{"formula": "AgAlAu7Cu2O2", "sg": "P3m1, #156", "xc": "r2SCAN+rVV10", "DOS at EF [per eV per atom]": 0.207}
{"formula": "HSnTi3", "sg": "P6_3/mmc, #194", "xc": "r2SCAN", "site magnetic moment (max.) [μB]": 0.31, "μ0M [T]": 0.26, "modulus of the electron spin polarization P(EF) [%]": 56, "energetic preference for ferromagnetism over the lowest-lying alternative ordering [meV per magnetic atom]": 5}
{"formula": "LiMg2Si", "sg": "Fm-3m", "xc": "r2SCAN", "crystal density [g/cc]": 1.95, "decomposition energy (negative if stable) [meV/atom]": 191, "cohesive energy [eV atom⁻¹]": 2.44, "DOS at EF [per eV per atom]": 0.46}
{"formula": "Ga2SiO5", "sg": "Pnnm", "xc": "r2SCAN, averaged at 300 K", "average effective mass of holes [m0]": 5.61}
{"formula": "CF2Ti2", "sg": "R-3m, #166", "xc": "r2SCAN+rVV10", "magnetic moment per atom [μ_B/atom]": 0.00}
{"formula": "Cu2ICl", "sg": "P-3m1", "xc": "r2SCAN+rVV10", "atomic volume [Å³ per atom]": 22.2}
{"formula": "ClTeY", "sg": "Pmmn, #59", "xc": "r2SCAN", "formation energy [eV atom⁻¹]": -2.08}
{"formula": "As4Ba2Cd3Mn", "sg": "P2_1/m, #11", "xc": "r2SCAN+rVV10", "mh* along the lightest direction [m0]": 0.31, "highest hole effective mass in any crystal direction [m0]": 0.97, "m*_DOS,h [m0]": 0.64, "energy separation between the highest and second-highest valence bands at the VBM k-point [eV]": 0.03, "smallest energy separation to the next band among states near the valence band maximum [eV]": 0.00, "abs(Ev↑ − Ev↓) [eV]": 0.00}